Compound, Space group, Functional, CIELAB lightness L*, Redness (a*), Color parameter b*, Chroma (C*_ab)
La4C2Cl5, Immm, r²SCAN+rVV10, 60, -4, -1, 4
Sr2MgAu2, Immm, r2SCAN, 83, 5, 2, 5
NdZn5, P6/mmm, r2SCAN, 79, 1, -2, 3
Au₁₂Zn₃Al, "P4/mmm, tetragonal", r2SCAN, 80, 7, 4, 8
Ca₄PtAgAu₂, "R-3m, rhombohedral", r2SCAN, 82, -5, 13, 14
Au2Zn3Sn2, P63/mmc, r2SCAN, 88, -1, 0.00, 2
RhPtZnGa, "Pmmm, orthorhombic", r2SCAN, 78, 0.00, 7, 7
Sc₈As₃PS₄, "R-3m, rhombohedral", r2SCAN, 59, -2, -5, 6
SrCaGa2Si2, P63/mmc, r2SCAN, 72, -4, 1, 4
Lu₄AsS₃, "I4/mmm, tetragonal", r2SCAN, 69, 29, 47, 56
InGa5, Immm, r2SCAN, 93, 0.00, -1, 1
Zr₅C₄N, "R-3m, rhombohedral", r2SCAN, 70, 0.00, 4, 4
BaAg4Ga2, Cmmm, r2SCAN, 82, -2, 1, 2
TaNbBeB, "Amm2, orthorhombic", r2SCAN, 76, 0.00, 4, 4
RhPt₂Al₄, "R-3m, rhombohedral", r2SCAN, 81, -4, 11, 12
La₂NiAu, "Pmc2₁, orthorhombic", r2SCAN, 80, 4, 3, 5
EuTc₂O₈, "P-3m1, trigonal", r²SCAN+rVV10, 47, -6, 4, 7
Ti4NiIr, P4/mmm, r2SCAN, 81, -3, 4, 5
Y₃Pd₂Zn, "P-3m1, trigonal", r2SCAN, 72, 3, 19, 19
La₂IrGa₂, "C2/m, monoclinic", r2SCAN, 77, 0.00, -1, 1
Zr₂Se, "P4/nmm, tetragonal", r2SCAN, 75, -1, 4, 4
CaAg₆Ga₆, "Immm, orthorhombic", r2SCAN, 88, 2, 0.00, 2
La₂Pt₃Al₄Si₂, "Cmmm, orthorhombic", r2SCAN, 76, 4, 8, 9
Ca2Pd2Au, C2/c, r2SCAN, 76, 4, 2, 4
Y4MgIn3, I4/mmm, r2SCAN, 80, 3, -1, 3
Hf6AuGa, Pm-3, r2SCAN, 85, -2, 7, 7
Sr₂IrAuN, "P4/mmm, tetragonal", r2SCAN, 77, -3, 7, 7
Ba₂CaAg₃Sn₄, "P-4m2, tetragonal", r2SCAN, 74, 4, 1, 4
MgTiPtGa, "F-43m, cubic", r2SCAN, 71, 8, -2, 9
LaRh₂Ga₂, "P4/nmm, tetragonal", r2SCAN, 79, -3, 1, 3
LaYC₃, "I2₁3, cubic", r2SCAN, 71, 15, 21, 26
MgPdCuSi, "F-43m, cubic", r2SCAN, 71, -7, -7, 10